compound; space group; system; functional; separation r(W–W) of the neighboring atoms pulled apart most under compression to 10% strain [Å]; separation r(W–W) of the neighboring atoms pulled apart most under compression to 11.2% strain [Å]; separation r(W–W) of the neighboring atoms pulled apart most under compression to 12% strain [Å]; separation r(W–W) of the neighboring atoms pulled apart most under compression to 12.5% strain [Å]; separation r(W–W) of the neighboring atoms pulled apart most under compression to 13% strain [Å]; separation r(W–W) of the neighboring atoms pulled apart most under compression to 14% strain [Å]
W; Im3̄m, #229; under uniaxial compression along [110], all other stress components relaxed; DFT (r2SCAN); 3.318; 3.363; 3.392; 3.416; 3.444; 3.518